Calculated properties

Within PET-OMat-S (machine-learned potential), La3FeSb in P4mm is found to have a softest optical mode frequency at q = 0 (negative if unstable) of 49.88 cm⁻¹.
Within r²SCAN, YScIn₂N₄ in R-3m is found to have a softest optical mode frequency at q = 0 (negative if unstable) of 87.24 cm⁻¹, an isotropic average of the lattice thermal conductivity tensor at 300 K of 9.585 W/mK, a lattice contribution to the thermal conductivity normal to the c axis at 300 K of 10.93 W/mK, a κph ∥ c at 300 K of 6.898 W/mK and a lattice thermal conductivity (κxx + κyy + κzz)/3 at 300 K with one isotope per element of 9.594 W/mK.
PdAs₂ in Pnnm was studied in PET-MAD-S 1.6 (machine-learned potential), where its softest optical mode frequency at q = 0 (negative if unstable) equals 101.3 cm⁻¹.
ordered Mg₀.₂Cd₀.₈S₀.₄Te₀.₆ in R3m was studied in PET-MAD-S 1.6 (machine-learned potential), where its softest optical mode frequency at q = 0 (negative if unstable) equals 22.60 cm⁻¹, its isotropic average of the lattice thermal conductivity tensor at 300 K equals 2.844 W/mK, its lattice contribution to the thermal conductivity normal to the c axis at 300 K equals 3.105 W/mK and its lattice thermal conductivity (κxx + κyy + κzz)/3 at 300 K with one isotope per element equals 2.880 W/mK.